We ran HSE06 (relaxed in HSE06) on interstitial oxygen in amorphous InGaZnO4 (at a site where it rests at charge 0 as a peroxide ion, with O bonded to Ga at 1.88 Å, Zn at 1.98 Å, and O bonded to Zn at 2.02 Å, In at 2.45 Å, Fermi level at the conduction band minimum, against ½O2) (remark: a learned potential made the glass; not checked against measurements, and a related check on crystals missed; one site in one model; includes a lasting rearrangement of the glass) and found that its defect formation energy E^f[X^q] for q = -1 is -0.04 eV and its defect formation energy E^f[X^q] for q = -2 is -1.51 eV.
When SiI adsorbed on Sc/Si-terminated ScSi(010) (axes c < a < b) is calculated with optB88-vdW//rev-vdW-DF2 (remark: the same calculation in rev-vdW-DF2 missed its lab check; the program warned about an electronic state; some starts fell apart, so it may be short-lived), the formation energy relative to SiH4(g), HI(g) and H2(g) is -2.36 eV.
When cyclo[CCHCHCHCH] adsorbed on Rh(111) precovered with 4.0 CO per nm² (1.01 nm² cell) is calculated with RPBE//rev-vdW-DF2 (remark: the same calculation in rev-vdW-DF2 missed its lab check on clean surfaces), the formation energy with CH4(g) and H2(g) as reference states is 6.67 eV and the weakening of adsorption relative to the clean surface (positive if weaker) is 0.01 eV.
We ran r2SCAN on oxygen vacancy near the a-HfO2/a-InGaZn4O7 interface (5.5 Å into the amorphous InGaZn4O7 from interface 1, at a site bonded to 1 In + 3 Zn, Fermi level at the VBM of amorphous InGaZn4O7, against O2 molecules) (remark: one site in one model; a nearby site is lower; a lower state of another sort isn't counted; not converged with the cell's size; a lower structure may be missing; not checked against measurements) and found that its E^f (q = +2) is 0.92 eV.
We ran DD-PBE0 on interstitial fluorine in amorphous Ga2O3 (at a site where it rests at charge -1 as a fluoride ion, with F bonded to Ga at 2.03 Å, Ga at 2.08 Å, Fermi level at the conduction band minimum, against ½F2) (remark: a learned potential made the glass; not checked against measurements; one site in one model) and found that its defect formation energy E^f[X^q] for q = -1 is -4.07 eV.
We ran DD-PBE0 on a N2_i molecule in a-In-Ga-Zn-O at an In:Ga:Zn atomic ratio of 1:1:4 (mean over sites beside voids, Fermi level at the conduction band minimum, against N2 gas) (remark: a learned potential made the glass; not checked against measurements; without dispersion) and found that its defect formation energy E^f[X^q] for q = 0 is 1.18 eV.
When adsorbed NH2 on Mo(110) with preadsorbed (CH3)3CN at 1.7 per nm² (1.75 nm² cell) is calculated with rev-vdW-DF2 (remark: this method missed its lab check on clean surfaces), the formation energy with NH3(g) and H2(g) as reference states is -1.25 eV.
We ran RPBE//rev-vdW-DF2 on AlCpCl adsorbed on Al/Ni-terminated NiAl(110) (remark: the same calculation in rev-vdW-DF2 missed its lab check) and found that its formation energy referenced to solid Al and gas-phase CH4, HCl and H2 is 4.95 eV.
When adsorbed Al(CH3)2BrCl on Al-terminated Al3Ta(110) is calculated with optB88-vdW//rev-vdW-DF2 (remark: the same calculation in rev-vdW-DF2 missed its lab check), the formation energy referenced to solid Al and gas-phase HBr, CH4, HCl and H2 is -3.20 eV.
We ran rev-vdW-DF2 on Ir(C2H4)2Cp adsorbed on Ir(111) (remark: this method missed its lab check) and found that its formation energy (against Ir(C2H4)2Cp(g)) is -1.07 eV and its formation energy relative to Ir(s), CH4(g) and H2(g) is 9.72 eV.
When Ru(tmm) adsorbed on Ru(10-11) (tmm: trimethylenemethane) is calculated with r2SCAN+rVV10//rev-vdW-DF2 (remark: the same calculation in rev-vdW-DF2 missed its lab check), the formation energy relative to Ru(s), CH4(g) and H2(g) is 3.07 eV.
We ran DD-PBE0 on the Cl_O defect in a-In-Ga-Zn-O with a cation ratio of In:Ga:Zn = 2:2:1 (at an O site originally bonded to Ga at 1.93 Å, In at 2.09 Å, Zn at 2.15 Å, In at 2.15 Å, Fermi level at the conduction band minimum, against ½Cl2 and ½O2) (remark: a learned potential made the glass; not checked against measurements; one site in one model; includes a lasting rearrangement of the glass) and found that its defect formation energy E^f[X^q] for q = -1 is 3.03 eV.
We ran optB88-vdW//rev-vdW-DF2 on cyclo[CH2CH2CH2CH2CH] adsorbed on N-terminated ε-TaN(10-11) (remark: the same calculation in rev-vdW-DF2 missed its lab check) and found that its formation energy with CH4(g) and H2(g) as reference states is 2.57 eV.
We ran optB88-vdW//rev-vdW-DF2 on Hf centre with 3 N(CH3)2 groups adsorbed at the Hf/N-terminated (100) face of HfN (remark: the same calculation in rev-vdW-DF2 missed its lab check; the program warned about an electronic state) and found that its formation energy referenced to solid Hf and gas-phase CH4, NH3 and H2 is 1.27 eV.
We ran r2SCAN on V_O defect in the interface region of HfO2 on Si(001) (1.1 Å into the amorphous HfO2 from interface 1, the upper (001) face of Si against HfO2, at a site bonded to 2 Hf + 1 Si, Fermi level at the VBM of Si, against O2 molecules) (remark: one site in one model; not checked against measurements) and found that its E^f (q = 0) is 5.48 eV.
We ran r2SCAN on the peroxide state of self-trapped holes (charge +2) in amorphous In-Zn oxide with cation ratio In:Zn = 1:3 (on atoms within a few Å of an O site at the top of the valence band, originally bonded to Zn at 1.90 Å, Zn at 1.92 Å, Zn at 2.01 Å, Zn at 2.06 Å, Fermi level at the conduction band minimum, against the perfect film) (remark: a learned potential made the glass; not checked against measurements, and a related check on crystals missed; one site in one model; the holes would rather be in the valence band) and found that its defect formation energy E^f[X^q] for q = +2 is 2.66 eV.
When H interstitial near the amorphous Al2O3/amorphous SiO2 interface (5.1 Å into the amorphous SiO2 from interface 1, bonded to 1 O at charge +1, bonded to 1 Si at charge -1, Fermi level at the VBM of amorphous Al2O3, against H2 molecules) is calculated with r2SCAN (remark: one site in one model; its depth differs with its charge; not checked against measurements), the E^f (q = +1) is -1.82 eV and the E^f (q = -1) is 3.85 eV.
We ran DD-PBE0 on an interstitial N2 molecule in amorphous In-Ga-Zn oxide (In:Ga:Zn = 1:1:2) (at a site beside a void where it rests at charge 0 as an N2 molecule, with N bonded to no metal, and N bonded to In at 2.57 Å, Fermi level at the conduction band minimum, against N2 gas) (remark: a learned potential made the glass; not checked against measurements; without dispersion; one site in one model) and found that its defect formation energy E^f[X^q] for q = 0 is 1.22 eV.
When F interstitial in 3:1:2 (In:Ga:Zn) amorphous In-Ga-Zn oxide (at a site where it rests at charge -1 as a fluoride ion, with F bonded to Ga at 1.99 Å, In at 2.28 Å, Fermi level at the conduction band minimum, against ½F2) is calculated with HSE06 (relaxed in HSE06) (remark: a learned potential made the glass; not checked against measurements; one site in one model), the defect formation energy E^f[X^q] for q = -1 is -2.87 eV.
When an O vacancy near the interface of amorphous Hf0.5Zr0.5O2 on amorphous SiO2 (5.6 Å into the amorphous Hf0.5Zr0.5O2 from interface 1, at a site bonded to 3 Zr, Fermi level at the VBM of amorphous Hf0.5Zr0.5O2, against O2 molecules) is calculated with r2SCAN (remark: one site in one model; not converged with the cell's size; not checked against measurements), the E^f (q = -1) is 9.92 eV.
When H_i near the Si3N4/GaN interface, both polar faces of GaN (5.4 Å into the GaN from interface 2, the N face, (000-1), of GaN against Si3N4, bonded to 1 Ga + 1 N at charge +1, bonded to 3 Ga at charge -1, Fermi level at the VBM of GaN, against H2 molecules) is calculated with r2SCAN (remark: one site in one model; the H stays a proton, with its electrons on the stack's own atoms; not checked against measurements), the E^f (q = 0) is 2.72 eV.
We ran HISS on substitutional Cl on the O site in amorphous In-Ga-O (In:Ga = 2:1) (at an O site originally bonded to Ga at 1.85 Å, In at 2.17 Å, In at 2.18 Å, Ga at 2.23 Å, Fermi level at the conduction band minimum, against ½Cl2 and ½O2) (remark: a learned potential made the glass; not checked against measurements; one site in one model) and found that its defect formation energy E^f[X^q] for q = +1 is 2.25 eV and its defect formation energy E^f[X^q] for q = -1 is 3.53 eV.
When Ru vacancy in amorphous Ru50Ta50 (mean over sites) is calculated with PBEsol on r2SCAN geometries (remark: not checked against measurements; a learned potential made the glass; only 2 sites gave a value; sites were chosen for an easy hop of the host's atom), the ΔEf relative to bulk ruthenium is 2.25 eV.
We ran RPBE//rev-vdW-DF2 on Al(C2H5)(EtCp) adsorbed on Al-terminated RuAl(100) (remark: the same calculation in rev-vdW-DF2 missed its lab check) and found that its formation energy relative to Al(s), CH4(g) and H2(g) is 9.85 eV.
When V_OH defect (one H inside an O vacancy) in a-In-Ga-Zn-O with In:Ga:Zn = 1:3:6 (mean over sites, Fermi level at the conduction band minimum, against ½O2 and ½H2) is calculated with HISS (remark: a learned potential made the glass; not checked against measurements), the defect formation energy E^f[X^q] for q = +1 is 3.98 eV.
When one added water molecule (whole or as two hydroxyls) in amorphous In-Ga-Zn oxide (In:Ga:Zn = 10:1:1) (at a site beside a void where it rests at charge 0 as two hydroxyls, with O bonded to In at 2.15 Å, In at 2.17 Å, and O bonded to In at 2.22 Å, In at 2.23 Å, In at 2.25 Å, Fermi level at the conduction band minimum, against water vapour) is calculated with HISS (remark: a learned potential made the glass; not checked against measurements, and a related check on crystals missed; without dispersion; one site in one model), the defect formation energy E^f[X^q] for q = 0 is -1.85 eV.
We ran optB88-vdW//rev-vdW-DF2 on COH adsorbed on the N/Ti-terminated TiN(100) surface (remark: the same calculation in rev-vdW-DF2 missed its lab check) and found that its formation energy relative to CH4(g), H2O(g) and H2(g) is 2.88 eV.
We ran RPBE//rev-vdW-DF2 on SiIOCH(CH2N(CH3)2)(CH3)(ad) on the (100) face of delta-phase Ni2Si ending in a layer of Ni (b axis shortest, c axis longest) (remark: the same calculation in rev-vdW-DF2 missed its lab check) and found that its formation energy (against CH4(g), NH3(g), H2O(g), SiH4(g), HI(g) and H2(g)) is 3.41 eV.
We ran RPBE//rev-vdW-DF2 on Mo(NH)F(ads) on β-Mo2N(001) (Mo/N-term.) (remark: the same calculation in rev-vdW-DF2 missed its lab check) and found that its formation energy referenced to solid Mo and gas-phase HF, NH3 and H2 is -0.65 eV.
When CNH adsorbed on Si-terminated Mo3Si(110) is calculated with r2SCAN+rVV10//rev-vdW-DF2 (remark: the same calculation in rev-vdW-DF2 missed its lab check), the formation energy relative to CH4(g), NH3(g) and H2(g) is 2.41 eV.
When an O2_i molecule in a-In-Ga-Zn-O at an In:Ga:Zn atomic ratio of 2:1:1 (at a site beside a void where it rests at charge 0 as a triplet O2 molecule, with O bonded to In at 2.54 Å, In at 2.57 Å, and O bonded to no metal, Fermi level at the conduction band minimum, against O2 gas) is calculated with HSE06 (relaxed in HSE06) (remark: a learned potential made the glass; not checked against measurements, and a related check on crystals missed; without dispersion; one site in one model; includes a lasting rearrangement of the glass), the defect formation energy E^f[X^q] for q = -2 is 0.02 eV.
We ran optB88-vdW//rev-vdW-DF2 on SiH3 adsorbed on Si-terminated C54-TiSi2(111) precovered with 8.8 Si per nm² (1.36 nm² cell) (remark: the same calculation in rev-vdW-DF2 missed its lab check on clean surfaces) and found that its formation energy with SiH4(g) and H2(g) as reference states is -0.55 eV and its weakening of adsorption relative to the clean surface (positive if weaker) is -0.21 eV.